Calculated properties

HgPb₃I₆Br₂ [C2/m, no. 12]; r2SCAN+rVV10; I 5p-band center vs. VBM (occupied states) -1.42 eV; Br 4p orbital occupancy per atom 5.4; Br 4p-band center vs. VBM (occupied states) -1.97 eV
UNa₅Se₅ [C2/m, no. 12]; r2SCAN+rVV10; energy above hull (E_hull) 30 meV per atom; cohesive energy (E_coh) 3.64 eV atom⁻¹; theoretical density 4.14 g/cm³; formation energy with SOC -1.356 eV atom⁻¹
Ir₆Sr₄O₁₉ [I23, no. 197]; r2SCAN meta-GGA; zz component of the Sr electric-field-gradient tensor in its principal axis system -2.04 ×10²¹ V/m²; asymmetry parameter of the electric field gradient at Sr 0.00; magnitude of C_Q(Sr) 15.1 MHz; highest NQR transition frequency for Sr 2.51 MHz
Cs2CuI2Cl4 [I4/mmm]; r2SCAN+rVV10; magnitude of the Cu spin magnetic moment with spin-orbit coupling 0.52 μB; net spin moment with SOC 1.00 μB per formula unit